When C on Si's site next to Si on C's site in 4H-SiC (P63mc) (4H polytype, charge +1, Cs symmetry, local vibrational mode: the 5th highest of 5, mostly of atoms other than the defect's C and Si, in a phonon gap) is calculated with DFT (r2SCAN) (remark: its lab check passed, but had no case like this), the isotope shift of the harmonic wavenumber (³⁰Si in place of ²⁸Si at the defect's Si) is -0.5 cm-1.